| Formula | Symmetry | System | Theory | Result |
|---|---|---|---|---|
| Cd2SnSiP4 | I-4 | - | r2SCANh | volume 23.2 Å³/atom |
| Ba3Sc2F12 | Immm | - | TASK | theoretical excess of the least direct gap over the band gap in TASK 0.00 eV |
| Mg4NiIn(011) surface | Immm | no spin | r²SCAN | work function 3.75 eV |
| ordered Mg0.5Zn0.5O | P3m1 | - | r²SCAN | density 4.28 g/cm³; energy above competing phases 53 meV/atom; cohesive energy 4.47 eV/atom |
| ordered AlSb0.5P0.5 | I-42d | - | HSEsol | volume 24.1 Å³/atom |
| ScZrRu2 | Fm-3m | gap: HSE06, wavelength: 365, period: 100, width: 30, height: 200 | r2SCAN, with independent particles | film's refractive index n at 365 nm 3.84; film's extinction coefficient k at 365 nm 2.55 |
| PtS | P42/mmc | - | r²SCAN | electronic permittivity by r2SCAN 12.81 |
| Ti3Nb2Ge3 | P63/mcm | - | r²SCAN | bulk modulus 149 GPa |
| Ti3Cu2O | P4132 | - | r2SCAN+rVV10, with independent particles | film's extinction coefficient k at 193 nm 1.85; film's refractive index n at 193 nm 1.08 |
| Np2Ni3Si5 | Ibam | - | r²SCAN | width of the hyperbolic range of photon energy 0.00 eV; chroma C* 2; lightness L* 75; redness a* 1; yellowness b* 2; least plasma energy over polarisations 1.41 eV |
| Sc2Zr3N4 | C2/m | - | r²SCAN | density 5.87 g/cm³; energy above competing phases 58 meV/atom; cohesive energy 6.74 eV/atom; states at Fermi level 0.31 per eV per atom |
| ZnSnSbP | Cc | - | r²SCAN | theoretical band gap 0.54 eV |
| CaGa2Te4 | Cccm | - | r²SCAN | volume 31.9 Å³/atom |
| Ca3MgTe4 | R-3m | - | DD-r2SCANH with spin-orbit coupling | excess of the least direct gap over the band gap by DD-r2SCANH 0.99 eV |
| Mg6NiTe2(10-10) surface | P-62m | - | r2SCAN+rVV10 | surface energy 0.41 J/m2 |
| Na4PbBi3 | Pmma | - | r2SCAN+rVV10 | shear modulus 15 GPa; Young's modulus 39 GPa |